Simulation summary

hydroxylated α-cristobalite SiO2(101) (single silanols, 4.9 OH/nm²), band of the Si-O stretch of OH bonded to Si (mixed with the bend of OH bonded to Si; motion of the slab's own bonds; the lower in wavenumber of 2 such; one mode per cell) at the reacting site after the step Hf-O-H* + SiMe3(NMe2) → Hf-O-SiMe3* + HNMe2 (earlier: HfCl4 binds at O-H and loses Cl as HCl, then H2O replaces the grafted group's Cl with OH, releasing HCl (three times)), 1.6 nm² surface cell
functional: rev-vdW-DF2
remark: not checked against measurements; another conformer than in r2SCAN+rVV10; the product may have lower forms
IR intensity per cell with the field normal to the surface: 17 km/mol